First-principles data

nitrogen substituting for oxygen in amorphous indium gallium zinc oxide (In:Ga:Zn = 1:2:1), O site, d(Ga–O) = 1.82, 1.87 Å and d(In–O) = 2.08 Å in the defect-free cell by DFT-HSE06 (remark: a learned potential made the glass; not checked against measurements, and a related check on crystals missed; a single hole may be bound too weakly; one site in one model) → effective two-electron correlation energy (U_eff) 0.97 eV
O vacancy near the amorphous Al2O3/β-Ga2O3(-201) interface, 3-coordinated site (all Al) in amorphous Al2O3, 5.4 Å away from interface 2 by DFT-r2SCAN (remark: one site in one model; not converged with the cell's size; a lower structure may be missing; the same calculation in HSE06 missed its lab check) → defect effective U parameter centered on charge state +1 -0.73 eV
self-trapped holes (a peroxide at charge +2) in amorphous Ga-Zn oxide (Ga:Zn = 1:1), on atoms within a few Å of an O site at the top of the valence band, originally bonded to Zn at 1.89 Å, Zn at 1.90 Å, Zn at 1.91 Å by HISS (remark: a learned potential made the glass; not checked against measurements, and a related check on crystals missed; a single hole may be bound too weakly; one site in one model; a lower form of another sort isn't counted) → effective two-electron correlation energy (U_eff) -0.03 eV
O2 interstitial in amorphous In-Zn oxide with a cation ratio of In:Zn = 1:1, at a site beside a void where it rests at charge 0 as a triplet O2 molecule, with O bonded to In at 2.39 Å, and O bonded to In at 2.64 Å by HSE06 (relaxed in HSE06) (remark: a learned potential made the glass; not checked against measurements, and a related check on crystals missed; one site in one model) → effective two-electron correlation energy (U_eff) 0.22 eV
interstitial C atom close to the interface between SiO2 and 4H-SiC(1-100), in amorphous SiO2, 5.7 Å from interface 1, coordinated by 1 O and 1 Si in charge state +2 and by 1 O and 2 Si in charge state -2 by DFT-HSE06 (remark: one site in one model; includes a wider rearrangement of the stack; the defect moves or rebonds away from this site; this method missed its lab check) → defect effective U parameter centered on charge state -1 0.95 eV
nitrogen substituting for oxygen in amorphous indium gallium zinc oxide (In:Ga:Zn = 2:1:1), fourfold O site in the pristine host, with Zn at 1.98 Å and In at 2.07, 2.15 and 2.28 Å by DFT-HSE06 (remark: a learned potential made the glass; not checked against measurements, and a related check on crystals missed; a single hole may be bound too weakly; one site in one model) → effective two-electron correlation energy (U_eff) -0.94 eV
missing O atom near the interface of amorphous HfO2 with amorphous InGaZnO4, at a depth of 0.0 Å in amorphous HfO2 from interface 1, with 2 Hf, 1 In and 1 Zn nearest neighbors by DFT-r2SCAN (remark: one site in one model; includes a wider rearrangement of the stack; not converged with the cell's size; a lower structure may be missing; the same calculation in HSE06 missed its lab check) → defect effective U parameter centered on charge state +1 -3.14 eV
missing O atom near the interface of amorphous ZrO2 with amorphous Al2O3, 3-coordinated site (all Zr) in amorphous ZrO2, 5.6 Å away from interface 2 by TASK (remark: one site in one model; a nearby site is lower; a lower state of another sort isn't counted; the defect moves or rebonds away from this site; includes a wider rearrangement of the stack; not converged with the cell's size; a lower structure may be missing; the same calculation in HSE06 missed its lab check) → defect effective U parameter centered on charge state +1 0.64 eV
N on O's site in amorphous In-Zn oxide (In:Zn = 1:3), at an O site originally bonded to Zn at 1.98 Å, Zn at 2.03 Å, Zn at 2.04 Å, In at 2.06 Å by HSE06 (relaxed in HSE06) (remark: a learned potential made the glass; not checked against measurements, and a related check on crystals missed; one site in one model) → effective two-electron correlation energy (U_eff) -0.09 eV
O2 molecule at an interstitial site in amorphous InGaZnO with an In:Ga:Zn ratio of 4:2:3, void-adjacent site average by HISS (remark: a learned potential made the glass; not checked against measurements, and a related check on crystals missed) → effective two-electron correlation energy (U_eff) 0.67 eV
H interstitial near the m-HfO2(001)/a-SiO2 interface, in m-HfO2, 5.6 Å from interface 2, coordinated to 1 O for q = +1 and 3 Hf for q = -1 by DFT-HSE06 (remark: one site in one model; the H stays a proton, with its electrons on the stack's own atoms; its depth differs with its charge; this method missed its lab check) → defect effective U parameter centered on charge state 0 -2.83 eV
O-site N dopant in a-InGaZnO4, at an O site originally bonded to Ga at 1.92 Å, Zn at 2.00 Å, Ga at 2.11 Å, In at 2.25 Å by HSE06 (relaxed in HSE06) (remark: a learned potential made the glass; not checked against measurements, and a related check on crystals missed; one site in one model) → effective two-electron correlation energy (U_eff) -0.31 eV
an N vacancy near the interface of amorphous Al2O3 on amorphous Si3N4, 0.2 Å into the amorphous Si3N4 from interface 2, at a site bonded to 2 Al + 2 Si by DFT-r2SCAN (remark: one site in one model; the same calculation in HSE06 missed its lab check) → defect effective U parameter centered on charge state 0 0.69 eV
O2 molecule at an interstitial site in amorphous InGaZnO with an In:Ga:Zn ratio of 3:1:2, site next to a void, relaxing at q = 0 to triplet O2 with no O–metal bonds by DD-PBE0 (remark: a learned potential made the glass; not checked against measurements, and a related check on crystals missed; one site in one model; includes a lasting rearrangement of the glass) → effective two-electron correlation energy (U_eff) -0.63 eV
a Si dangling bond (backed by three Si) near the interface of Hf0.5Zr0.5O2/SiO2 on Si(001), 0.6 Å into the Si from interface 1, the upper (001) face of Si against SiO2 by DFT-r2SCAN (remark: one site in one model; the same calculation in HSE06 failed its lab check) → defect effective U parameter centered on charge state 0 0.72 eV
oxygen interstitial (O_i) in amorphous In2O3, at a site where it relaxes in charge state 0 to a peroxide ion, with O–In bonds of 2.22, 2.28 and 2.34 Å on one O and 2.15 and 2.51 Å on the other by DFT-r2SCAN (remark: a learned potential made the glass; not checked against measurements, and a related check on crystals missed; a single hole may be bound too weakly; one site in one model) → effective two-electron correlation energy (U_eff) -0.34 eV